{"formula": "Ca5MgSSe5", "sg": "Cm", "xc": "PBEsol", "remark": "doubtful", "effective mass of electrons [m_e]": 0.39}
{"formula": "Mg2GeO4 (magnesium orthogermanate)", "sg": "Imma, No. 74", "xc": "PBEsol", "effective mass of electrons [m_e]": 0.35}
{"formula": "ordered PbSe0.2Te0.8", "sg": "R3m, No. 160", "xc": "r²SCAN", "effective mass of electrons [m_e]": 0.36}
{"formula": "Al2GeSe", "sg": "I-42d", "xc": "PBEsol", "effective mass of electrons [m_e]": 0.33}
{"formula": "BaAg2HfSe3S", "sg": "P1, No. 1", "xc": "PBEsol", "remark": "doubtful: the cells may differ in a second way, such as a distortion that only some of them made, so their differences needn't come from the stated change", "effective mass of electrons [m_e]": 0.50}
{"formula": "In3Al2P4As", "sg": "Imm2", "xc": "r²SCAN", "effective mass of electrons [m_e]": 0.16}
{"formula": "BeGa2SiN4", "sg": "I-42m, No. 121", "xc": "HSE06", "effective mass of electrons [m_e]": 0.39}
{"formula": "Ga4GeP2Se", "sg": "I-42m, No. 121", "xc": "HSE06", "effective mass of electrons [m_e]": 0.32}
{"formula": "MgZn2S2Se", "sg": "I-4m2, No. 119", "xc": "PBEsol", "effective mass of electrons [m_e]": 0.17}
{"formula": "Pb3Hf2O7", "sg": "I4/mmm, No. 139", "xc": "MGGAC", "effective mass of electrons [m_e]": 0.41}
{"formula": "CsNaZnS2", "sg": "C2/c, No. 15", "xc": "r²SCAN", "effective mass of electrons [m_e]": 0.28}
{"formula": "GaZn2SbSO5", "sg": "P1", "xc": "r²SCAN+D3(BJ)", "effective mass of electrons [m_e]": 0.20}